## ZrCu$_2$Cd [Fm-3m, #225]
DFT (r2SCAN) results
mass density: 8.575 g/cc
mean nearest-neighbor separation: 2.750 Å
a-axis length: 6.351 Å
avg. NN distance at the Cd site (8 neighbors): 2.750 Å

## SrNi$_2$Si$_2$N [I4/mmm, #139]
DFT (LDA) results
volume per atom: 14 Å^3/atom

## Be$_4$IrIn [F-43m, #216]
CAM-B3LYP results
calculated E$_{gap}$: 2.6 eV

## Ga$_2$S$_2$Te [Cc, #9], -1.5% uniaxial strain along [100]
PET-MAD-S 1.6 (machine-learned potential) results
remark: without LO-TO splitting
ω$_{max}$(Γ): 385 cm⁻¹

## Ca$_4$N$_2$ClI [R-3m, #166], -1.2% biaxial strain in the (11-20) plane
r²SCAN+D4 results
E$_{strained}$ − E$_{unstrained}$: 2.490 meV atom⁻¹
half-trace of the in-plane stress tensor (compression negative): -1.644 GPa

## ZnB2GeO6 [R-3]
DFT (PBEsol) results
remark: doubtful
m$_h$* (harmonic average over directions): 1.913 mₑ

## ZrMo$_3$B$_4$ [Pmm2, #25]
LAK results
density of states N(E) averaged over approximately E$_F$ ± 0.2 eV: 0.342 states/eV per atom

## Pd$_3$Pt$_3$GeSi$_2$ [P-6, #174]
SevenNet-0 (machine-learned potential) results
bulk modulus: 171 GPa

## NiSc [Pm-3m]
DFT (r2SCAN) results
density of states N(E) averaged over approximately E$_F$ ± 0.4 eV: 0.653 states/eV per atom
ω$_{max}$(Γ) of the simulation cell: 260.0 cm⁻¹

## Ca$_4$Cu$_4$SbAs$_3$ [I4mm, #107]
DFT (LDA) results
volume per atom: 19 Å^3/atom

## Cd2STe [Pmn21], at 0.5 GPa
PET-OMAD-S (machine-learned potential) results
lowest ω$_{opt}$(Γ) (< 0 if imaginary): 29.13 cm⁻¹

## KGeAs [P3m1, #156]
PET-OMat-S (machine-learned potential) results
lowest ω$_{opt}$(Γ) (< 0 if imaginary): 85.02 cm⁻¹